Simulation summary

NbTa4VC6 (space group P-3m1), Vac_V× defect, 48-atom cell, chemical potentials of the pure elements by DFT-PBEsol (remark: doubtful) => energy of formation 4.78 eV
C16 CuAl2 by MGGAC => density of electronic states g(E) within roughly 0.4 eV on either side of the Fermi level 0.316 states/eV per atom
CoCuSn6 (space group R-3), (10-10) surface, 3.5 Å film by DFT-PBEsol => γ_surf 0.66 J/m²
In2ZnSc(001) (space group Cmcm), d_slab = 7.4 Å by DFT-HSE06 (remark: doubtful: it includes the strain energy of another functional's geometry) => γ_surf 0.80 J/m²